Within rev-vdW-DF2, the surface reaction Al(N(CH₃)₂)(ads) → Al(ads) + N(CH₃)₂(ads) on Al₃Ti(110) with Al termination is found to have a Al-N distance in the transition state (breaking bond) of 3.10 Å, a magnitude of the transition state's imaginary frequency (rigid slab) of 61 cm-1, a net Bader charge on the adsorbate in the transition state of -0.63 e and a zero-point correction to the forward barrier of -0.05 eV.

Within rev-vdW-DF2, the elementary step Al(iPr-MeAMD)(CH₃)* → Al(CH₃)* + iPr-MeAMD* over CoAl(110) with mixed Al/Co termination (iPr-amd: N,N'-diisopropylacetamidinate) is found to have a Al-N distance in the transition state (breaking bond) of 2.46 Å, a magnitude of the transition state's imaginary frequency (rigid slab) of 59 cm-1, a net Bader charge on the adsorbate in the transition state of -0.16 e and a zero-point correction to the forward barrier of -0.03 eV.

the reaction Al(N(CH3)2)2(Me-amd)* → Al(N(CH3)2)2* + Me-amd* on Al/Ni-terminated NiAl(110) (Me-amd: N,N'-dimethylacetamidinate) was studied in rev-vdW-DF2 (remark: the saddle is mainly another motion than the bond's breaking), where its Al-N distance in the transition state (breaking bond) equals 3.30 Å, its magnitude of the transition state's imaginary frequency (rigid slab) equals 2 cm-1, its net Bader charge on the adsorbate in the transition state equals -0.42 e and its zero-point correction to the forward barrier equals -0.06 eV.